Simulation summary

With DFT-r2SCAN, we obtain for gamma-B a mean linear thermal expansion (200 K) of 2.6 ppm/K, a mean linear thermal expansion (300 K) of 4.6 ppm/K, a mean linear thermal expansion (400 K) of 6.0 ppm/K, a mean linear thermal expansion (500 K) of 7.0 ppm/K, a mean linear thermal expansion (700 K) of 8.0 ppm/K and a mean linear thermal expansion (1000 K) of 8.7 ppm/K. Experimentally, B (β, R-3m) has a linear thermal expansion coefficient of 5 10⁻⁶/K (273 to 373 K).